Computed values

monoclinic Tl2U2HfTe6 (thallium uranium hafnium telluride) [C2/m, No. 12] was studied in r²SCAN+rVV10, where its site-resolved magnetic moment (U) equals 2.69 μB and its site-resolved magnetic moment (Hf) equals 0.12 μB.

Within r²SCAN+rVV10, triclinic C11H14ClN3O3S [P-1, No. 2] is found to have a n(C 2p) per atom summed over filled states of 2.6, a centroid of the occupied C 2p PDOS (E_VBM = 0) of -5.57 eV, a n(H 1s) per atom summed over filled states of 0.6, a centroid of the occupied H 1s PDOS (E_VBM = 0) of -7.08 eV, a n(O 2p) per atom summed over filled states of 4.9 and a centroid of the occupied O 2p PDOS (E_VBM = 0) of -4.35 eV.

tetragonal Sr3Ge2O7 [I4/mmm, No. 139] was studied in r2SCAN, where its basal-plane hole effective mass equals 3.5 mₑ and its c-axis hole mass mh,c equals 1.9 mₑ.

Within r2SCAN, orthorhombic La2IrGe3 (lanthanum iridium germanide) [Pmm2, No. 25] is found to have a n(La 5d) per atom summed over filled states of 2.0, a centroid of the occupied La 5d PDOS (EF = 0) of -2.48 eV, a n(La 4f) per atom summed over filled states of 0.2, a centroid of the occupied La 4f PDOS (EF = 0) of -1.66 eV, a n(Ir 5d) per atom summed over filled states of 8.1 and a centroid of the occupied Ir 5d PDOS (EF = 0) of -2.57 eV.